{"formula": "nitrided SiO2 on the (11-20) face of 4H-SiC", "case": "model's 25 Si atoms bonded to four O in the amorphous SiO2 in a stack", "xc": "PBEsol on HSE06 geometries", "remark": "atoms' shifts narrowly missed their lab check; one small model of the interface; the frozen core made Si's shifts 12% too large in test molecules; includes this model's interface dipole", "mean initial-state Si 2p binding-energy shift (relative to the mean line inside the 4H-SiC) [eV]": 0.99, "lowest initial-state Si 2p binding-energy shift (relative to the mean line inside the 4H-SiC) [eV]": 0.66, "highest initial-state Si 2p binding-energy shift (relative to the mean line inside the 4H-SiC) [eV]": 1.30}
{"formula": "α-quartz silica", "sg": "P3_221", "case": "As–Mg complex (As_Si–Mg_Si), charge 0, spin 1/2, about C1 symmetry, nucleus: Mg with 4 O at 1.81 to 1.92 Å, part of the defect, 1.9 Å from the atom with the most spin", "xc": "HSE06", "remark": "HSE06, which gave the structure, may spread the hole too far", "quadrupole coupling eQVzz/h of ²⁵Mg [MHz]": -18.1, "field-gradient asymmetry η": 0.46, "net spin on the atom (in its Voronoi cell) [electrons]": -0.008, "net s spin on the atom (in its PAW sphere) [electrons]": -0.002, "net p spin on the atom (in its PAW sphere) [electrons]": -0.003, "net d spin on the atom (in its PAW sphere) [electrons]": -0.001}
{"formula": "AlN(0001), with NH2 on three in four of the top Al atoms and NH3 on the rest", "case": "reaction N-H* + MoO2Br2 → N-MoOBr2(OH)*, 1.00 nm² cell, gas at 10 Pa", "xc": "transition-state theory on r2SCAN+rVV10", "remark": "this method missed its lab check on sticking probabilities; a lower path may exist; a proton moves first, over the path's highest saddle; includes a surface proton's move; other bonds change too; the polar slab has an unscreened field; the product can fall back, so it assumes a further step that takes 1 s; with estimated vibrations", "log10 of the net rate per site in s⁻¹, ignoring competing reactions (150 °C)": -2.7, "log10 of the net rate per site in s⁻¹, ignoring competing reactions (250 °C)": -5.0, "log10 of the net rate per site in s⁻¹, ignoring competing reactions (350 °C)": -6.5, "log10 of the net rate per site in s⁻¹, ignoring competing reactions (450 °C)": -7.6}
{"formula": "AlCl3 adsorbed at the bare (001) facet of anatase-phase TiO2", "case": "coverage 0.78 × 10¹⁴ cm⁻², molecular state", "xc": "ωB97M-V//r2SCAN+rVV10", "remark": "not checked against measurements; partly dissociated, with a bond stretched by over 18%; the real surface's reconstruction is left out; counts from the monomer, though the vapour can be largely dimers; a bond of the surface opens", "adsorption energy (negative if bound) [eV]": -4.44}
{"formula": "MgO", "sg": "Fm-3m", "case": "interstitial Fe, charge +2, 4 unpaired electrons, no free-carrier scattering", "xc": "PBEsol (partly with r2SCAN force constants) + T-matrix and Boltzmann transport", "remark": "the same calculation in r2SCAN missed its lab check on dopants that give free carriers; the defect's scattering is probably a little low; leaves out scattering by the defect's spin or reorientation", "threshold defect concentration (lowering the lattice thermal conductivity at 300 K by 10%) [cm⁻³]": 1.2e+19, "threshold defect concentration (lowering the lattice thermal conductivity at 300 K by 50%) [cm⁻³]": 1.4e+20}
{"formula": "cubic Rh (rhodium)", "sg": "Fm-3m", "case": "(5 -1 1) facet, off-cut from (100), not reconstructed", "xc": "RPBE on rescaled PBEsol geometries", "remark": "not checked against measurements", "work function [eV]": 4.7}
{"formula": "monoclinic HfO2 (hafnium oxide)", "sg": "P2_1/c", "case": "laterally constrained uniaxial deformation normal to (010), baddeleyite structure, a < b < c, monoclinic angle β = 100°", "xc": "r2SCAN", "remark": "on a k-mesh that may miss the band edges", "calculated band gap (at 9% tensile strain) [eV]": 4.57, "calculated band gap (at 9.8% tensile strain) [eV]": 4.56, "calculated band gap (at 10.5% tensile strain) [eV]": 4.55, "calculated band gap (at 12% tensile strain) [eV]": 4.52}
{"formula": "amorphous InGaZnO4 with 6.9 OH per nm²", "case": "C atom (in C6H15O3Si; bonded to 2 H, O and C; C-O 1.44 Å, C-C 1.52 Å) of the adsorbed product of the step O-H* + Si(OEt)4 → O-Si(OEt)3* + EtOH, coverage 0.86 per nm²", "xc": "HSE06 ΔSCF on r2SCAN+rVV10 geometries", "remark": "not checked against measurements; one small patch, and a learned potential made the glass; the surface is metastable, as it has a lower form; the product may have lower forms", "core-level C 1s binding-energy shift (relative to C bonded to 2 H, O and C in gaseous Si(OEt)4) [eV]": -0.88}
{"formula": "4H-silicon carbide", "sg": "P6_3mc", "case": "Hg at the Si position, h configuration on the Si sublattice, M(q = -1) = 1 μ_B, M(q = -2) = 0 μ_B", "xc": "HISS", "remark": "such values missed their lab check", "vertical emission energy if radiative (electron capture at charge -1) [eV]": 1.51, "vertical photoionization energy (electron release from charge -2) [eV]": 2.20, "vertical emission energy if radiative (hole capture at charge -2) [eV]": 1.48, "vertical photoionization energy (hole release from charge -1) [eV]": 2.17}
{"formula": "L12 Pt3In", "sg": "Pm-3m", "case": "r2SCAN structure", "xc": "HSE06 + Boltzmann transport with a constant mean free path", "remark": "the same calculation in r2SCAN missed its lab check", "ordinary weak-field Hall coefficient at 295 K (negative if electron-like) [×10⁻¹⁰ m³/C]": 2.88}
{"formula": "bare GaN(10-10)", "case": "C atom (in CH3In; bonded to 3 H and In) of reacted InMe3 (split into CH3In (on Ga and N), CH3 (on N) and CH3 (on Ga)), coverage 1.01 per nm²", "xc": "r2SCAN ΔSCF on r2SCAN+rVV10 geometries", "remark": "not checked against measurements; other products may be lower", "core-level C 1s binding-energy shift (relative to C bonded to 3 H and In in gaseous InMe3) [eV]": -0.41, "initial-state part of the C 1s shift (relative to C bonded to 3 H and In in gaseous InMe3) [eV]": 1.09, "final-state (screening) part of the C 1s shift (relative to C bonded to 3 H and In in gaseous InMe3) [eV]": -1.50}
{"formula": "amorphous Zr2Al2O7", "case": "reaction Zr-O + H2O → Zr-OH + H-O of one molecule with one Zr-O bond, at one 2.28 Å bond picked as typical, with the attacked Zr bonded to 8 O, and the leaving O to 2 Al and 2 Zr at angles of 99°, 102° and 135° to the bond", "xc": "transition-state theory on r2SCAN+rVV10", "remark": "not checked against measurements; a learned potential made the glass; other bonds change too; the highest of 2 saddles; rough, as the saddle's unstable mode wasn't resolved; the attacked bond doesn't fully break; a higher saddle may lie on the way; no tunnelling or back reaction", "log10 of the prefactor in s⁻¹ (including the zero-point term, 25 °C)": 12.6, "log10 of the prefactor in s⁻¹ (including the zero-point term, 400 °C)": 12.7, "log10 of the prefactor in s⁻¹ (including the zero-point term, 900 °C)": 12.8}